Simulation summary

Within r2SCAN+rVV10//rev-vdW-DF2, the surface reaction CH3* + O* ⟶ CH2* + OH* on the Pt(111) slab (remark: not checked against measurements) is found to have a reaction energy at infinite separation of the adsorbed species of 0.13 eV.